compound; space group; case; method; remark; theoretical band gap [eV]
LaSeCl; #62; (1 0 0) slab, 11.3 Å slab; DFT-HSE06; -; 2.13
MgCdZnSe3; #44; -; DFT-PBEsol; -; 1.24
VCoNi; Imm2; -; DFT-PBEsol; -; 0.00
TaAlSi; #153; (0001) slab, 11.2 Å slab; DFT-r2SCAN; -; 0.00
chalcopyrite MgSnAs2; -; -; HSE12; -; 1.56
Cd3HgSeTe3; #8; -; r²SCAN+rVV10; -; 0.41
Pd2Ni3GeSi3; #38; (0 1 0) slab, 16.1 Å slab; HSEsol; -; 0.00
Ca3As2P; #189; -; DFT-r2SCAN; doubtful: the gap is so narrow that the bands may be crossed or inverted; 0.14